Calculated properties

NiMnO2(OH)2 in Fdd2, orthorhombic
functional: r²SCAN
mass density: 4.95 g/cm^3
decomposition energy (negative if stable): 18 meV atom⁻¹
crystal binding energy relative to isolated atoms: 4.45 eV atom⁻¹

NaLiS2O7 in P1
functional: r²SCAN
mass density: 2.27 g/cm^3
decomposition energy (negative if stable): 29 meV atom⁻¹
crystal binding energy relative to isolated atoms: 4.32 eV atom⁻¹